First-principles data

Formula  Space group  Case  Functional  Remark  Calculated direct gap E$_g$,dir [eV]  observed
wurtzite MgO  P63mc  -2.4% uniaxial strain along [1-100]  GW (G₀W₀@LDA)  -  6.074  unstrained MgO (NaCl type, Fm-3m): band gap = 8.0 eV
TlAlO$_2$  Fd$\bar{3}$m  -  HSE06  -  3.724  -
K$_4$CdP$_2$  R$\bar{3}$m  +0.8% axial strain in the [11$\bar{2}$0] direction  HSE06@PBE  -  1.536  -
Bi3SbSeTe5  Pm  -0.8% uniaxial strain along [100]  PBE+D3(BJ)  -  0.253  -
K$_3$Li$_3$PAs  R3m  (0001) in-plane biaxial strain of +1.6%  GW (G₀W₀@PBE)  -  1.904  -
AgLiZnS2  I-4m2  on the lattice of KLiZnS2  PBEsol  -  0.573  -
Zn4S3O  P-43m  -  MS2  -  1.253  -
In$_3$P$_2$As  Imm2  -  PBE+D3(BJ)  -  0.302  -
MgCdSn2O6  R3  at 6 GPa  HSE06@PBE  -  3.428  -
Sc$_3$InN$_4$  R$\bar{3}$m  same cell size and shape as Sc$_3$GaN$_4$  PBEsol  -  1.025  -
trigonal Te  P3221  -2.25% biaxial strain in the (0001) plane  vdW-DF2  doubtful: it relaxed to a cell whose proportions differ from the given one's by over 8%  0.178  unstrained Te (hexagonal, P3121): band gap = 0.33 eV
In$_2$Ag$_4$Cl$_5$Br  P3m1  (10$\bar{1}$0) in-plane biaxial strain of +2%  HSE06@PBE  -  2.796  -